LaRhIrGe₂ (I-4m2)
functional: r²SCAN
real relative permittivity (n² − k²) at 633 nm: 4.6
imaginary part of the dielectric constant at a wavelength of 633 nm: 16

ScTiRu₂ (P4/mmm)
functional: r²SCAN
real relative permittivity (n² − k²) at 633 nm: 12
imaginary part of the dielectric constant at a wavelength of 633 nm: 28

LaY₂Mg₃Rh₂Pt (Amm2)
functional: r²SCAN
real relative permittivity (n² − k²) at 633 nm: -3.0
imaginary part of the dielectric constant at a wavelength of 633 nm: 19

Ca₂Rh₃ZnGe₄ (P-4m2)
functional: r²SCAN
real relative permittivity (n² − k²) at 633 nm: -7.6
imaginary part of the dielectric constant at a wavelength of 633 nm: 8.4